Calculated properties

HSE run on Ag₂AlBa (No. 194), (101̄0) face, 4.0 Å thick layer finished: vacuum work function = 3.34 eV
HSE run on GaLaPd₂ (No. 194), (101̄0) face, 11.4 Å thick layer finished: vacuum work function = 3.33 eV
r2SCAN+SOC run on SnGe2 (Cmcm), (001) surface, 10.3 Å film, hydrogen-capped finished: vacuum work function = 3.99 eV
r²SCAN run on In₃Ir (No. 62), (100) face, 3.7 Å thick layer finished: vacuum work function = 3.72 eV
GGA-PBEsol run on Ta3W2C5 (Immm), (001) surface, 15.5 Å film finished: vacuum work function = 4.70 eV
HSE run on PdAuCuSn2 (P3m1), (11-20) surface, 6.6 Å film finished: vacuum work function = 4.49 eV
GGA-PBEsol run on Rh, (001) film, about 9 Å thick, with Ni for the outermost Rh finished: vacuum work function = 4.85 eV
HSE run on CrRhTi₂ (No. 123), (110) face, 4.2 Å thick layer finished: vacuum work function = 4.05 eV
HSE run on GaInSrZn₂ (No. 44), (100) face, 8.7 Å thick layer finished: vacuum work function = 3.63 eV
GGA-PBEsol run on beta-BMo, (100) face, 4.7 Å thick layer finished: vacuum work function = 4.41 eV
HSE run on ordered Ga₀.₅Al₀.₅As (No. 164), (112̄0) face, 5.6 Å thick layer (remark: doubtful: the cell's symmetry or starting geometry may have kept it from a lower structure) finished: vacuum work function = 5.41 eV
GGA-PBEsol run on Sc5FeZn4 (P4/mmm), (110) surface, 6.8 Å film finished: vacuum work function = 3.88 eV
GGA-PBEsol run on Ni6Cu5Al (Immm), (001) surface, 16.0 Å film finished: vacuum work function = 4.92 eV
r2SCAN+SOC run on Ag₂AlPd₂ (No. 139), (110) face, 8.2 Å thick layer finished: vacuum work function = 4.47 eV
LDA run on CuTa₅W₄ (No. 123), (110) face, 6.8 Å thick layer finished: vacuum work function = 4.67 eV
mBEEF run on Ag₂Mg₆Pt (No. 164), (101̄1) face, 11.0 Å thick layer finished: vacuum work function = 3.45 eV
r2SCAN+D3(BJ)-ATM run on In₂PdSn₄Sr₂ (No. 139), (101) face, 17.0 Å thick layer finished: vacuum work function = 3.84 eV
r²SCAN run on Ga₃Y (No. 221), (111) face, 7.3 Å thick layer finished: vacuum work function = 3.98 eV
v2-sregTM run on Ca₂Ga₂Sr (No. 127), (100) face, 12.3 Å thick layer finished: vacuum work function = 2.60 eV
HISS run on Ni₃Sb (No. 139), (100) face, 5.5 Å thick layer finished: vacuum work function = 4.68 eV
HSE run on Ag₃Pt (No. 221), (311) face, 4.8 Å thick layer (remark: doubtful) finished: vacuum work function = 4.32 eV
HSE run on TiWNi2Si2 (P21/m), (010) surface, 5.4 Å film finished: vacuum work function = 4.89 eV
r²SCAN run on MgZn₂Zr, thin film exposing the (110) face, around 9 angstroms thick, outermost magnesium swapped out for lithium finished: vacuum work function = 3.77 eV
BEEF-vdW run on Al₄Ir₂RhTi (No. 166), (112̄0) face, 10.7 Å thick layer (remark: not the ground state) finished: vacuum work function = 4.76 eV